Task: estimate the r²SCAN+rVV10 result for C20H20N2O6 (space group #2).
Answer: C 2p orbital occupancy per atom 2.6, centre of gravity of the occupied C 2p states with respect to the top of the valence band -5.71 eV, H 1s orbital occupancy per atom 0.7, centre of gravity of the occupied H 1s states with respect to the top of the valence band -6.48 eV, O 2p orbital occupancy per atom 4.5 and centre of gravity of the occupied O 2p states with respect to the top of the valence band -4.71 eV

Q: What does r²SCAN+rVV10 give for C15H13BrN2O (space group P21)?
A: The N 2p orbital occupancy per atom is 3.8, the centre of gravity of the occupied N 2p states with respect to the top of the valence band is -4.26 eV, the Br 4p orbital occupancy per atom is 5.0 and the centre of gravity of the occupied Br 4p states with respect to the top of the valence band is -2.28 eV.

Task: estimate the r²SCAN result for LiIrAl2 (space group #225) (remark: metallic, and in good metals electrons carry most of the heat).
Answer: K/μ 2.16, longitudinal speed of sound 5.54 km s⁻¹, S-wave velocity V_S 2.96 km s⁻¹, average sound speed v_avg 3.31 km s⁻¹, Debye temperature θ_D 414 K and κ_ph,min 1.1 W/(m·K)

Q: What does r²SCAN+rVV10 shifted to the HSE06 gap give for C19H12INO (space group P21)?
A: The direct optical absorption onset E_onset at 1 μm⁻¹ is 3.38 eV, the computed offset of the absorption onset above the band gap is 0.00 eV, the direct optical absorption onset E_onset at 10 μm⁻¹ is 3.42 eV, the direct-transition absorption coefficient α(589 nm) is 0.00 per μm and the ideal PCE at 0.5 μm absorber thickness (direct transitions only) is 1.8 %.

Q: What does r²SCAN give for Ni3RhAs8 (space group #10)?
A: The elastic tensor component C46 is -3.3 GPa.

Q: What does HSE06 give for Tl2YBiS4 (space group #10)?
A: The computed band gap is 1.31 eV.

Q: What does r²SCAN give for Mg6NiCrO8 (space group #123)?
A: The Néel temperature T_N is 377 K, the mean-field ordering temperature is 569 K, the Curie–Weiss temperature is -252 K, the spin-wave bandwidth is 220 meV, the spin-wave velocity along the fastest direction is 24 km s⁻¹ and the slowest magnon speed is 17 km s⁻¹.

Task: estimate the r²SCAN+rVV10 result for Cs5P5Se12 (space group #81).
Answer: hole effective mass in the ab plane 1.1 m_0 and m_h* along c 5.3 m_0

Q: What does r²SCAN+U give for CoGaWO6 (space group #102)?
A: The volume per atom is 10.0 Å^3/atom.

Task: estimate the r²SCAN result for Cu2(PO4)F (space group #15).
Answer: V_zz at the P nucleus -1.52 ×10²¹ V/m², P quadrupolar asymmetry parameter η_Q 0.75, V_zz at the F nucleus 11.0 ×10²¹ V/m² and F quadrupolar asymmetry parameter η_Q 0.07

Q: What does r²SCAN give for MgAg2ZnGa2 (space group #11)?
A: The Drude plasma energy ħΩ_p is 4.55 eV, the Fermi-surface rms average of v_F is 7.75 ×10⁵ m/s, the interconnect figure of merit ρλ is 19.7 ×10⁻¹⁶ Ω m², the minimum unscreened plasma frequency is 4.17 eV, the maximum plasma frequency is 4.78 eV and the resistivity × MFP along the best axis is 17.6 ×10⁻¹⁶ Ω m².

Q: What does r²SCAN give for ZrNi4Zn3 (space group #51)?
A: The formation energy per atom is -0.30 eV atom⁻¹.